First-principles data

crystal  system  method  ¹¹B Fermi contact term A_iso [MHz]  ¹¹B anisotropic hyperfine constant b (A∥ = a + 2b) [MHz]  C_Q(¹¹B) [MHz]  N↑ − N↓ in the atom's Voronoi cell [electrons]
c-BN  Ni_{B}, charge -1, spin 1, about Cs symmetry, nucleus: B with 4 N at 1.49 to 1.59 Å, 2.56 Å from the atom with the most spin  DD-PBE0 on HSE06 geometries  3.90  1.30  -0.63  0.006